According to DFT (r2SCAN), a Ga atom (bonded to 4 O at 1.82 to 1.86 Å) in amorphous InGaZnO4 of low density (4.75 g/cm³) (defect-free, quenched sample 8) (remark: such values missed their lab check; a learned potential made the glass) has a ⁷¹Ga QCC (C_Q) of -8.5 MHz and an asymmetry η_Q of the quadrupole coupling tensor of 0.76.

According to HSE06 on r²SCAN geometries, a Ga atom (bonded to 5 O at 1.88 to 2.03 Å) in amorphous Ga2O3 (a-Ga2O3) (defect-free, quenched sample 1) (remark: such values missed their lab check; a learned potential made the glass) has a ⁷¹Ga QCC (C_Q) of 9.7 MHz.

At the DFT (r2SCAN) level, a Ga atom (bonded to 5 O; 3.41 Å from the defect) at an O vacancy holding one H (charge -1; as H on metal; the missing O was bonded to 3 Ga; nearest metals Ga at 1.6 Å, In at 1.8 Å, Ga at 2.1 Å, Ga at 3.1 Å and Ga at 3.4 Å) in In-Ga-O in the amorphous phase (In:Ga at. ratio 1:5) (remark: such values missed their lab check; a learned potential made the glass; metals trap two of the electrons, and in HSE06 such forms are almost never as stable as charge +1) shows a ⁷¹Ga QCC (C_Q) of 12.4 MHz and an asymmetry η_Q of the quadrupole coupling tensor of 0.84.

At the r²SCAN with semicore states level, a Ga atom (bonded to 4 O at 1.78 to 1.90 Å) in amorphous In-Ga-Zn oxide (In:Ga:Zn = 2:2:1) (defect-free, quenched sample 4) (remark: such values missed their lab check; a learned potential made the glass) shows a ⁷¹Ga QCC (C_Q) of -27.5 MHz.